Ca$_3$GeO$_5$ (P$\bar{4}$3m)
functional: DFT-r2SCAN
ρ: 3.511 g/cm³
mean nearest-neighbor separation: 2.041 Å
lattice parameter a: 5.053 Å
average nearest-neighbor distance at the 6-coordinate Ca site: 2.425 Å
experiment: Ca3GeO5 (triclinic, P-1): density = 3.55 g/cm³

half-Heusler NiZrGe
functional: DFT-HSE06
remark: without LO-TO splitting
highest-frequency Γ mode without LO–TO splitting: 251 cm^-1